DFT results

Task: estimate the r²SCAN result for perovskite BiInO3 (Pna21) (under biaxial strain of +2.4% in the (001) plane, other dimensions fixed) (remark: doubtful: two programs disagree under PBEsol).
Answer: longest distance from In to its first shell of neighbours 2.295 Å

Task: estimate the GGA-PBEsol result for Sc2InAlN4 (R-3m).
Answer: static permittivity 36.6